{"formula": "Co2SrO3", "sg": "Cmmm", "case": "under +2.25% shear between [001] and [010]", "xc": "r2SCAN", "density of states within about 0.2 eV of the Fermi level [states/eV per atom]": 0.410, "spin polarisation near the Fermi level [%]": -47.70, "energy relative to the unstrained cell [meV/atom]": 0.381, "shear stress [GPa]": 0.416}
{"formula": "Ta3Zr2Fe2", "sg": "C2/m", "case": "-2.4% biaxial strain in the (001) plane", "xc": "SCAN+rVV10", "density of states within about 0.2 eV of the Fermi level [states/eV per atom]": 0.741}
{"formula": "Sn4AgPd3Ca2", "sg": "P-4m2", "case": "constrained to the Ca2Pd3AgGa4 lattice", "xc": "optB88-vdW", "remark": "doubtful: the k-mesh, or the interpolation on it, may be too coarse", "density of states within about 0.2 eV of the Fermi level [states/eV per atom]": 0.423}
{"formula": "HfZr2C2", "sg": "P3m1", "xc": "r2SCAN", "density of states within about 0.2 eV of the Fermi level [states/eV per atom]": 0.232}